Calculated properties

4H-SiC (P63mc), nickel incorporated on the carbon sublattice, 4H structure, k site of the C sublattice, charge state 0, n_def = 1e20 cm⁻³, T = 300 K, BTE-RTA by r2SCAN + T-matrix and Boltzmann transport (remark: this method missed its lab check) → 50% accumulation frequency of the lattice thermal conductivity 2.4 THz, MFP at the 50% point of the phonon thermal conductivity accumulation function 1200 nm
wurtzite AlN, molybdenum incorporated on the aluminum sublattice, charge state +3, free-carrier scattering neglected, defect concentration 1 × 10²⁰ cm⁻³, T = 300 K, RTA by r2SCAN + T-matrix and Boltzmann transport (remark: this method missed its lab check on dopants that give free carriers; the defect's scattering is probably a little low) → 50% accumulation frequency of the lattice thermal conductivity 2.8 THz, MFP at the 50% point of the phonon thermal conductivity accumulation function 620 nm